{"compound": "monoclinic Fe17Mn6O32", "space_group": "#12", "method": "r²SCAN+U", "mass density [g/cm^3]": 4.86}
{"compound": "orthorhombic Au3Zr2", "space_group": "#63", "system": "nonmagnetic calculation", "method": "r2SCAN meta-GGA", "mass density [g/cm^3]": 13.33, "cohesive energy [eV per atom]": 4.91, "DOS at E_F [per eV per atom]": 0.748}
{"compound": "monoclinic VAu2Sb", "space_group": "#12", "method": "r²SCAN+rVV10", "mass density [g/cm^3]": 12.27, "E_hull (compound itself excluded from the hull) [meV atom⁻¹]": 85, "cohesive energy [eV per atom]": 3.90, "DOS at E_F [per eV per atom]": 0.27}
{"compound": "hexagonal OsTa3Zr3Si2", "space_group": "#189", "method": "r2SCAN meta-GGA", "mass density [g/cm^3]": 10.72, "cohesive energy [eV per atom]": 7.05, "DOS at E_F [per eV per atom]": 0.55}
{"compound": "ScSiO3", "space_group": "P-31m", "method": "r2SCAN meta-GGA", "mass density [g/cm^3]": 3.10, "E_hull (compound itself excluded from the hull) [meV atom⁻¹]": 165, "cohesive energy [eV per atom]": 6.60}
{"compound": "CeAgCl6", "space_group": "P21/c", "method": "r²SCAN+U", "mass density [g/cm^3]": 3.37, "E_hull (compound itself excluded from the hull) [meV atom⁻¹]": 68}
{"compound": "monoclinic Rh3BiS6", "space_group": "#4", "method": "r²SCAN+rVV10", "mass density [g/cm^3]": 6.35, "E_hull (compound itself excluded from the hull) [meV atom⁻¹]": 40, "cohesive energy [eV per atom]": 4.41}
{"compound": "monoclinic Zn3Sb2P4", "space_group": "#4", "method": "r²SCAN+rVV10", "mass density [g/cm^3]": 4.48, "E_hull (compound itself excluded from the hull) [meV atom⁻¹]": 56, "cohesive energy [eV per atom]": 2.93}
{"compound": "LaSnF5", "space_group": "P21/m", "system": "no spin", "method": "r²SCAN+rVV10", "mass density [g/cm^3]": 4.98, "cohesive energy [eV per atom]": 5.29}
{"compound": "triclinic GaBeSiP3", "space_group": "#1", "method": "r²SCAN+rVV10", "mass density [g/cm^3]": 3.12, "E_hull (compound itself excluded from the hull) [meV atom⁻¹]": 11, "cohesive energy [eV per atom]": 4.19}
{"compound": "trigonal VNbS3", "space_group": "#165", "method": "r²SCAN+rVV10", "mass density [g/cm^3]": 4.66, "cohesive energy [eV per atom]": 5.55, "DOS at E_F [per eV per atom]": 0.018}
{"compound": "trigonal IrSnTeSe6", "space_group": "#162", "method": "r²SCAN+rVV10", "mass density [g/cm^3]": 6.82, "E_hull (compound itself excluded from the hull) [meV atom⁻¹]": 14, "cohesive energy [eV per atom]": 3.59}